formula & symmetry & method & remark & calculated band gap E$_g$ [eV] \\
\hline
HoCuW$_2$O$_8$ & P2/c & r²SCAN & 4f levels left out & 1.11 \\
HfCuGe & P-62m & r²SCAN & - & 0.00 \\
Mg$_7$Zn$_{56}$GeO$_{64}$ & Cm & HSE06 & - & 0.00 \\
Zn16Si16CSb31 & C2 & HSEsol & - & 0.00 \\